- FeCo2Al8 in Immm, neutral Co vacancy, 33-atom cell: MVS (remark: not the ground state) electronic DOS in a window of about ±0.4 eV centered on the Fermi energy 0.297 states/eV per atom, electron spin polarization in an energy window around E_F -0.20 %, total spin magnetic moment of the cell 4.155 Bohr magnetons, maximum site-projected spin moment 1.935 Bohr magnetons
- Ni2Sr2As2N(010) slab in C2/m, no. 12, 9.9 Å thin film: hybrid DFT (HSE06) work function 3.8 eV
- Hf4CuZn in P4/mcc, (101) surface, 7.9 Å film: DFT (PBEsol) electronic DOS in a window of about ±0.2 eV centered on the Fermi energy 1.049 states/eV per atom
- Pd12InSb3 in P4/mmm: r2SCAN+SOC electronic DOS in a window of about ±0.4 eV centered on the Fermi energy 0.439 states/eV per atom